Calculated properties

harmonic transition-state theory on RPBE//rev-vdW-DF2 predicts that cyclo[CH(O)CHCHCHCH](ads) → CHCHCHCHCHO(ads) on Ru(0001) has a log10 of the rate constant of the forward reaction in s⁻¹ at 200 °C of 5.3, a log10 of the rate constant of the forward reaction in s⁻¹ at 300 °C of 6.7, a log10 of the rate constant of the forward reaction in s⁻¹ at 400 °C of 7.7 and a 300 °C reverse rate constant, log10(k/s⁻¹) of 2.0.
HSE06 (relaxed in HSE06) predicts that O interstitial in amorphous In-Ga-O (In:Ga = 3:1) (at a site where it rests at charge 0 as a peroxide ion, with O bonded to In at 2.12 Å, In at 2.24 Å, and O bonded to In at 2.20 Å, In at 2.28 Å) (remark: a learned potential made the glass; not checked against measurements, and a related check on crystals missed; one site in one model) has an Ec − ε(0/-1) of 0.10 eV, an Ec − ε(-1/-2) of 0.90 eV, an ε(0/-2) − Ev of 1.80 eV, an ε(0/-1) − Ev of 2.20 eV and an ε(-1/-2) − Ev of 1.39 eV.